N12-SX gives Ba$_{2}$Sc$_{2}$Au$_{2}$TeSe$_{5}$ (#6) (remark: doubtful: it includes the strain energy of another functional's geometry) an energy of mixing ΔE$_{mix}$ (reference states: BaScAuTe$_{3}$ and BaScAuSe$_{3}$, both in space group P21/m) of 35.97 meV per atom.